Calculated properties

At the HSE06 on r²SCAN geometries level, an O atom (bonded to 3 In at 2.08 to 2.19 Å) in amorphous In2O3 (defect-free, quenched sample 3) (remark: such values missed their lab check; a learned potential made the glass) shows a quadrupole coupling C_Q of ¹⁷O of 4.48 MHz. According to TASK on r²SCAN geometries, the 3C polytype of SiC (F-43m) in which arsenic substitutes for 1.56% of the silicon atoms (7.6×10²⁰ dopants per cm³) (periodic array of neutral dopants, at the undoped r2SCAN lattice, no spin-orbit coupling) (remark: not checked against measurements) has a Fermi level above the conduction band edge (undoped host with as many electrons in jellium) of 0.451 eV. At the LAK on r²SCAN geometries level, a Ga atom (with a share of the trapped electrons; neighbours O at 1.84, 1.90 and 1.94 Å; nearest metal Ga at 2.55 Å; 4.61 Å from the defect) at an O vacancy holding one H (charge -1; as H on metal; the missing O was bonded to 3 Ga; nearest metals Ga at 2.1 Å, Ga at 2.2 Å, Ga at 2.3 Å, Ga at 3.1 Å and Ga at 3.7 Å) in amorphous InGaO_x (In/Ga = 1/5) (remark: such values missed their lab check; a learned potential made the glass; metals trap two of the electrons, and in HSE06 such forms are almost never as stable as charge +1; includes a lasting rearrangement of the glass; the sign means little, as η is near 1) shows a quadrupole coupling C_Q of ⁷¹Ga of -18.4 MHz and a field-gradient asymmetry η of 0.95. At the r²SCAN-D4//ωB97X-D3(BJ) level, the gas-phase dissociative electron attachment e⁻ + MoCpH → MoH + Cp⁻ (remark: not checked against measurements; a ground state's spin is unsure) shows a thermochemical threshold energy at 0 K of 1.09 eV. At the ωB97M-V without VV10//ωB97X-D3(BJ) level, gaseous InMe2(NEtMe) (name: (ethylmethylamido)dimethylindium) shows a dipole moment of 0.76 D. At the r²SCAN-D4//ωB97X-D3(BJ) level, the ion-pair process e⁻ + MoCl(CO) → [MoCl]⁻ + [CO]⁺ + e⁻ (gas phase) (remark: not checked against measurements; a ground state's spin is unsure) shows a thermochemical threshold energy at 0 K of 14.33 eV. At the CCSD(T)//ωB97X-D3(BJ) level, the ionizing collision of an electron with a free BaI2 molecule producing BaI + I⁺ + 2e (remark: not checked against measurements) shows a thermochemical threshold energy at 0 K of 13.98 eV. At the HSE06-D3(BJ)//r²SCAN+rVV10 level, the reaction B2H6(g) → BH3* + BH3* (dissociative adsorption; the two halves go to opposite ends of two neighbouring dimers) at whichever two nearby dimer atoms give the lowest path (bare Si and bare Si) on 2×1 reconstruction of the clean Si(001) surface (2.36 nm² cell) (remark: not checked against measurements) shows an adsorption energy before reaction (negative if bound) of -0.49 eV, a reaction energy (from the separated reactants to the product) of -1.12 eV and a reaction energy (from the separated reactants to the product, at the best site found) of -1.31 eV. At the rev-vdW-DF2 level, the elementary step SiCl2CH2CHCH2* → CH2CHCH2* + SiCl2* on CoSi(100) with mixed Co/Si termination (remark: this method missed its lab check) shows an activation barrier from the adsorbed reactant of 0.77 eV. At the rev-vdW-DF2//r²SCAN+rVV10 level, the reaction [C5H9O2]* + Ru(tmm)(CO)3 → [C5H9O2]Ru(tmm)(CO)2* + CO (Ru(tmm)(CO)3 = tricarbonyl(trimethylenemethane)ruthenium) at a full inhibitor layer of pivalic acid (bound by tBuCOOH + OH* → C5H9O2* + H2O; 2.8 per nm²), less one molecule per cell, on amorphous SiO2 with 4.1 OH per nm² (1.45 nm² cell) (remark: not checked against measurements; one patch of a glass that a learned potential made; the slab has a lower form) shows a reaction energy (from the separated reactants to the adsorbed products) of 0.91 eV and a reaction energy (from the separated reactants to the separated products) of 1.07 eV. According to harmonic transition-state theory on r²SCAN+rVV10//rev-vdW-DF2, Al(CH3)Cl2* dissociation into AlCl2* and CH3* on Mo(321) (remark: the same calculation in rev-vdW-DF2 missed its lab check on barriers) has a log10 of the forward rate constant in s⁻¹ (200 °C) of 9.1, a log10 of the forward rate constant in s⁻¹ (300 °C) of 9.8, a log10 of the forward rate constant in s⁻¹ (400 °C) of 10.3, a log10 of the backward rate constant in s⁻¹ (300 °C, per site at unit coverages) of 4.2 and a log10 of the reaction probability per collision from the gas (300 °C) of 0.0. According to ωB97X-D3(BJ), gaseous Ni(CO)(CNMe) (name: carbonyl(methyl isocyanide)nickel) has a shortest Ni-C distance (center to ligand) of 1.740 Å, a longest Ni-C distance (center to ligand) of 1.851 Å and a C-Ni-C angle of 176 degrees. According to ωB97X-D3(BJ), gaseous Fe(O2CH)⁺ (quintet, cation of: (formato)iron) has a Fe-O distance (center to ligand) of 1.955 Å and a O-Fe-O angle of 68 degrees. According to r²SCAN-D4//ωB97X-D3(BJ), the gas-phase oxidative addition MoCl4 + Si2H6 → Mo(SiH3)2Cl4 (remark: the same calculation in ωB97M-V missed its lab check on transition metals' reaction enthalpies) has a reaction enthalpy at 298 K of 107.6 kJ/mol. At the PBEsol on rescaled r²SCAN geometries level, a H interstitial (H(i)) in trigonal Ta2N (space group P-31m) (under 1 bar of H2, if no compound forms) (remark: not checked against measurements) shows a log10 of the solubility in H atoms per host atom (100 °C) of -4.3, a log10 of the solubility in H atoms per host atom (400 °C) of -4.0 and a log10 of the solubility in H atoms per host atom (800 °C) of -3.8. At the rev-vdW-DF2//r²SCAN+rVV10 level, S-adsorbed Al(111) (θ = 10.9 S/nm², initially adsorbate-free surface) (0.83 nm² cell) (remark: a rebuilt layer, which a real surface needn't reach; r2SCAN+rVV10 missed its lab check on level shifts) shows a work function of 4.68 eV and a change in work function from the unmodified surface of 0.44 eV. According to binary-encounter-Bethe (BEB) theory on Hartree-Fock orbitals with an ωB97M-V threshold, gaseous Al(C5Me5) (name: (pentamethylcyclopentadienyl)aluminium) (remark: not checked against measurements) has a total electron-impact ionization cross section at 50 eV of 26.0 Å², a total electron-impact ionization cross section at 70 eV of 27.0 Å², a total electron-impact ionization cross section at 100 eV of 25.9 Å², a total electron-impact ionization cross section at 200 eV of 20.1 Å², a total electron-impact ionization cross section at 500 eV of 11.6 Å² and a total electron-impact ionization cross section at 1000 eV of 7.01 Å². At the ωB97M-V without VV10//ωB97X-D3(BJ) level, gaseous CaCl2 (name: calcium dichloride) shows a dipole moment of 0.00 D. At the transition-state theory with Eckart tunneling on r²SCAN-D4//ωB97X-D3(BJ) (ωB97X-V for some structures) level, the gas-phase reaction MoOCl4 + Si(NH2)(OSiH3)3 → Mo(OSi(OSiH3)3)(NH2)Cl4 (second reactant: a molecular model of an amino group on oxide; surface modeled: silicon oxynitride) (remark: not checked against measurements) shows a log10 of the rate constant in cm³ molecule⁻¹ s⁻¹ (100 °C, high-pressure limit) of -27.1, a log10 of the rate constant in cm³ molecule⁻¹ s⁻¹ (200 °C, high-pressure limit) of -25.1, a log10 of the rate constant in cm³ molecule⁻¹ s⁻¹ (300 °C, high-pressure limit) of -23.8 and a log10 of the rate constant in cm³ molecule⁻¹ s⁻¹ (400 °C, high-pressure limit) of -22.8. At the PBEsol on rescaled r²SCAN geometries level, Cl trapped at a vacancy of Si in cubic RuSi (space group Pm-3m) (Cl next to 8 Ru and 6 Si) (remark: not checked against measurements; the small cell strains the interstitial, raising its energy) shows a binding energy of interstitial Cl to the vacancy (positive if they attract, without zero-point energy) of 5.45 eV and a binding energy of interstitial Cl to the vacancy (positive if they attract, with zero-point energy from r2SCAN) of 5.46 eV. According to binary-encounter-Bethe (BEB) theory on Hartree-Fock orbitals with an ωB97M-V threshold, gaseous In(allyl) (name: (allyl)indium) (remark: not checked against measurements; a structure keeps a stray imaginary mode) has a total electron-impact ionization cross section at 50 eV of 12.0 Å², a total electron-impact ionization cross section at 70 eV of 12.4 Å², a total electron-impact ionization cross section at 100 eV of 11.9 Å², a total electron-impact ionization cross section at 200 eV of 9.38 Å², a total electron-impact ionization cross section at 500 eV of 5.57 Å² and a total electron-impact ionization cross section at 1000 eV of 3.41 Å². According to ωB97M-V//ωB97X-D3(BJ), gaseous Ir(C5Me5)(CO) (name: carbonyl(pentamethylcyclopentadienyl)iridium) has a Ir 5d share of the extra electron's orbital in the relaxed anion of 45 %, a C 2p share of the extra electron's orbital in the relaxed anion of 40 %, a O 2p share of the extra electron's orbital in the relaxed anion of 8 % and a root-mean-square radius of the extra electron's orbital in the relaxed anion of 2.0 Å. At the B2GP-PLYP-D3(BJ)//ωB97X-D3(BJ) level, the gas-phase dissociation Mo(PhEt)(CO)2 → Mo(CO)2 + PhEt (PhEt: ethylbenzene) (remark: not checked against measurements; a ground state's spin is unsure) shows a bond dissociation energy at 0 K of 3.43 eV. At the ωB97M-V//ωB97X-D3(BJ) level, H⁻ production by DEA to gas-phase WH5 with WH4 as the neutral fragment (remark: not checked against measurements) shows a thermochemical threshold energy at 0 K of 1.51 eV.